First-principles data

Q: What does DFT-r2SCAN give for GeSb2Se4 (space group I-4m2)?
A: The V/N is 26 Å3/atom.

Task: estimate the DFT-PBEsol result for ordered In0.5Al0.5P (space group P-4m2) ([001] axis strained uniaxially by +1%).
Answer: lattice parameter along the a axis 3.994 Å, c 5.718 Å, crystallographic density D_x 3.709 g/cm3, average nearest-neighbor distance 2.423 Å, minimum first-shell distance around P 2.388 Å and longest P bond length in the first coordination shell 2.528 Å